Computed values

compound  system  method  remark  result
Co substituting for Si at the Σ5 (310)[001] symmetric tilt grain boundary in fluorite CoSi2  substituting on the most compressed Si site, one antisite atom per 0.89 nm²  r2SCAN  not checked against measurements; the antisite atom relaxes over 1 Å off that site  segregation energy E_seg (zero: solute substituting in bulk CoSi2, negative: bound) 0.32 eV
Ba-doped polar orthorhombic HfO2 (Pca2₁) with Ba on 3.12% of cation sites and charge-compensating vacancies on 1.56% of O sites  (111) film at +1% biaxial strain, one quasi-random Hf31BaO63 cell, uniform polarization reversal through the tetragonal structure  LDA  not checked against measurements; the tetragonal structure is distorted  ΔE_sw (switching barrier) 70.6 meV per formula unit; end-point energy difference of the switching path (final minus initial) at fixed dopant arrangement 42.6 meV per formula unit; switched charge density along c divided by two (P_s) 49.1 μC/cm²
bare AlN(10-10)  gain peak (mostly the symmetric C-H stretch of CH3 bonded to Si) in the infrared difference spectrum (after less before, reacting groups only, field normal to the surface, 20 cm-1 line width) of the step SiMe3(NMe2) → SiMe3* + NMe2*, 0.9 nm² cell  r2SCAN+rVV10  not checked against measurements; the product may have lower forms  IR intensity gain per cell, expressed as a single line of equal peak height 18 km/mol
gas-phase reaction Al(hfac)I2 → AlI2 + hfac  hfac: hexafluoroacetylacetonate  RPBE//PBE0-D3(BJ)  not checked against measurements  Δ_rH(298 K) 463.1 kJ mol⁻¹
one Ir atom on free-standing pristine monolayer GaS  where it lands, in a periodic sheet of 64 atoms  r2SCAN+rVV10  -  absolute HOMO level on the vacuum scale, atom side -5.81 eV; E_LUMO − E_vac (atom side) -4.58 eV
a-Al2O3 (7.2 OH/nm²)  reaction [C2H3O2]* + Ru(tmm)(CO)3 → [C2H3O2]Ru(tmm)(CO)2* + CO (Ru(tmm)(CO)3 = tricarbonyl(trimethylenemethane)ruthenium) at a full inhibitor layer of acetic acid (bound by AcOH + OH* → C2H3O2* + H2O; 5.4 per nm²), 1.11 nm² cell  ωB97M-V//r2SCAN+rVV10  not checked against measurements; an unconfirmed saddle; one patch of a glass that a learned potential made; the reference layer relaxed to a lower form; the slab has a lower form  TS energy relative to separated reactants 1.00 eV; activation barrier from the adsorbed state 1.60 eV
gas-phase reaction SiH2(NEt2)2 → SiH2(NHEt)(NEt2) + C2H4  -  transition-state theory on CCSD(T)//PBE0-D3(BJ)  not checked against measurements  log10 of the high-pressure-limit unimolecular rate constant k∞ in s⁻¹ at 200 °C -19.0; log10 of the high-pressure-limit unimolecular rate constant k∞ in s⁻¹ at 300 °C -13.4; log10 of the high-pressure-limit unimolecular rate constant k∞ in s⁻¹ at 400 °C -9.4
a-Ta2O5 (4.7 OH/nm²)  reaction MoO2Br2 → MoO2Br* + Br*, 1.27 nm² cell  HSE06-D3(BJ)//r2SCAN+rVV10  r2SCAN+rVV10 missed its lab check on barriers; a higher saddle may lie on the way; one patch of a glass that a learned potential made; other bonds change too; the saddle may be that of another motion; the slab has a lower form  TS energy relative to separated reactants -1.63 eV